Calculated properties

Calculations on CaLa2VO6 (R-3) with PBEsol+SOC yield a net spin moment of 0.1 Bohr magnetons per atom.

With r²SCAN, we obtain for Co2AlSi (Fm-3m) (+0.8% (110) biaxial strain) a net spin moment of 0.3 Bohr magnetons per atom.

Calculations on AgMn2InTe4 (I-42m) (-1.5% (001) biaxial strain) with mBJ yield a net spin moment of 0.0 Bohr magnetons per atom.

With PBEsol+SOC, we obtain for Ba3RhO6 (C2/m) (remark: not the ground state) a net spin moment of 0.3 Bohr magnetons per atom.